DFT (PBEsol) run on HfLaNO2 (space group I212121), neutral Hf vacancy, 30-atom host supercell (remark: doubtful: the cell isn't fully relaxed) finished: total spin magnetic moment of the cell = 4 Bohr magnetons, highest spin magnetic moment among all atomic sites = 0.943 Bohr magnetons
PBEsol+U run on dimagnesium silicate (space group Fd-3m), Pt dopant on a Mg site, site fraction 1/16 finished: total spin magnetic moment of the cell = 1.999 Bohr magnetons, highest spin magnetic moment among all atomic sites = 1.252 Bohr magnetons
vdW-DF run on Mg14Ge5O24 (space group Pbam), neutral Mg vacancy (site 6 of 6), 86-atom cell finished: total spin magnetic moment of the cell = 2 Bohr magnetons, highest spin magnetic moment among all atomic sites = 0.487 Bohr magnetons
SOGGA run on nickel tantalate (space group P42/mnm), Mn dopant on a Ni site, site fraction 1/4 (remark: doubtful: the moment doesn't fit the electron count, so bands are partly filled on this k-mesh) finished: total spin magnetic moment of the cell = 10.67 Bohr magnetons, highest spin magnetic moment among all atomic sites = 4.194 Bohr magnetons
DFT (PBEsol) run on AlGa2N3 (space group Cc), Mn dopant on an Al site, site fraction 1/6 finished: total spin magnetic moment of the cell = 4 Bohr magnetons, highest spin magnetic moment among all atomic sites = 3.170 Bohr magnetons
mBJ run on Al5P2Sb3 (space group I-4m2), neutral Al vacancy (site 2 of 3), 50-atom cell finished: total spin magnetic moment of the cell = 1 Bohr magnetons, highest spin magnetic moment among all atomic sites = 0.077 Bohr magnetons
HSE06 hybrid DFT run on Co4ZnSi3 (space group R3), neutral Si vacancy, 32-atom cell (remark: doubtful) finished: total spin magnetic moment of the cell = 14.01 Bohr magnetons
r2SCAN+D4 run on CaSrBa2O4 (space group P2/m), neutral Ba vacancy (site 1 of 2), 32-atom host supercell finished: total spin magnetic moment of the cell = 2 Bohr magnetons, highest spin magnetic moment among all atomic sites = 0.445 Bohr magnetons
AM05 run on Li3ClI2 (space group Imm2), neutral Cl vacancy, 30-atom host supercell finished: total spin magnetic moment of the cell = 1 Bohr magnetons, highest spin magnetic moment among all atomic sites = 0.034 Bohr magnetons
r2SCAN meta-GGA run on Al4Ga3P6As (space group Cm), neutral Al vacancy (site 1 of 4), 28-atom host supercell (remark: doubtful: the moment doesn't fit the electron count, so bands are partly filled on this k-mesh) finished: total spin magnetic moment of the cell = 1.667 Bohr magnetons, highest spin magnetic moment among all atomic sites = 0.393 Bohr magnetons
SOGGA run on K6CdTe4 (space group P63mc), neutral Cd vacancy, 44-atom cell finished: total spin magnetic moment of the cell = 2 Bohr magnetons, highest spin magnetic moment among all atomic sites = 0.262 Bohr magnetons
rSCAN run on barium metatantalate (space group P4/mmm), neutral Ta vacancy, 36-atom host supercell finished: total spin magnetic moment of the cell = 4.926 Bohr magnetons, highest spin magnetic moment among all atomic sites = 1.338 Bohr magnetons
r2SCAN meta-GGA run on AlV2F9 (space group P-3m1), Co dopant on a vanadium site, site fraction 1/6 (remark: doubtful: the moment doesn't fit the electron count, so bands are partly filled on this k-mesh) finished: total spin magnetic moment of the cell = 12.22 Bohr magnetons, highest spin magnetic moment among all atomic sites = 2.771 Bohr magnetons
AM05 run on Bi2MnGeS6 (space group R3), neutral Bi vacancy (site 1 of 2), 30-atom host supercell (remark: not the ground state; doubtful: the cells may differ in a second way, such as a distortion that only some of them made, so their differences needn't come from the stated change) finished: total spin magnetic moment of the cell = 10 Bohr magnetons, highest spin magnetic moment among all atomic sites = 3.950 Bohr magnetons
HSE06 hybrid DFT run on SnPb3Se2Te2 (space group P4mm), neutral Te vacancy (next to 6 Pb), 32-atom host supercell (remark: doubtful) finished: total spin magnetic moment of the cell = 0.500 Bohr magnetons, highest spin magnetic moment among all atomic sites = 0.109 Bohr magnetons
PBEsol+U run on K2UO4 (space group I4/mmm), Np substituting for U, 1 in 5 finished: total spin magnetic moment of the cell = 1 Bohr magnetons, highest spin magnetic moment among all atomic sites = 0.929 Bohr magnetons
DFT-LDA run on Ga4P2AsSb (space group P2221), Ge dopant on a P site (site 1 of 2), site fraction 1/8 (remark: doubtful) finished: total spin magnetic moment of the cell = 0.000 Bohr magnetons, highest spin magnetic moment among all atomic sites = 0.000 Bohr magnetons
DFT (PBEsol) run on Ni7Pd3 (space group C2/m), neutral Ni vacancy (site 4 of 4), 30-atom host supercell (remark: doubtful: the k-mesh, or the interpolation on it, may be too coarse) finished: total spin magnetic moment of the cell = 16.78 Bohr magnetons
HSEsol run on Cr3Se8 (space group R-3), neutral Se-on-Cr antisite, 33-atom host supercell finished: total spin magnetic moment of the cell = 20.18 Bohr magnetons, highest spin magnetic moment among all atomic sites = 3.041 Bohr magnetons
optB86b-vdW run on RuYKH6 (space group F-43m), Sr dopant on a K site, site fraction 1/8 (remark: doubtful: the moment doesn't fit the electron count, so bands are partly filled on this k-mesh) finished: total spin magnetic moment of the cell = 0.774 Bohr magnetons, highest spin magnetic moment among all atomic sites = 0.050 Bohr magnetons
r2SCAN meta-GGA run on c-indium sesquioxide, Re dopant on an In site (site 1 of 2), site fraction 1/16 (remark: doubtful: the moment doesn't fit the electron count, so bands are partly filled on this k-mesh) finished: total spin magnetic moment of the cell = 2.963 Bohr magnetons, highest spin magnetic moment among all atomic sites = 2.497 Bohr magnetons
r2SCAN+rVV10 run on Cu2ZnSnSe4 (space group I-42m), Cr substituting for Cu, 1 in 8 (remark: doubtful: the moment doesn't fit the electron count, so bands are partly filled on this k-mesh) finished: total spin magnetic moment of the cell = 4.631 Bohr magnetons, highest spin magnetic moment among all atomic sites = 3.829 Bohr magnetons
r2SCAN+D3(BJ) run on ZrHfS2Se2 (space group P3m1), Br dopant on a S site (site 3 of 4), site fraction 1/12 (remark: doubtful: the moment doesn't fit the electron count, so bands are partly filled on this k-mesh) finished: total spin magnetic moment of the cell = 0.616 Bohr magnetons, highest spin magnetic moment among all atomic sites = 0.108 Bohr magnetons
LC-ωPBE run on AlInAg2Te4 (space group I-4), Pb dopant on an In site, site fraction 1/5 finished: total spin magnetic moment of the cell = 1 Bohr magnetons, highest spin magnetic moment among all atomic sites = 0.133 Bohr magnetons